crystal; symmetry; method; GH [GPa]; VRH-averaged elastic modulus E [GPa]; elastic constant C11 [GPa]; elastic constant C12 [GPa]; elastic constant C13 [GPa]; elastic constant C33 [GPa]
CoSnCl6; R-3; DFT-PBEsol; 21.92; 53.17; 50.66; 9.79; 23.56; 74.85
RaPdCl6; No. 166; PET-MAD-S 1.6 (machine-learned potential); 9.91; 25.89; 25.58; 13.86; 18.96; 69.35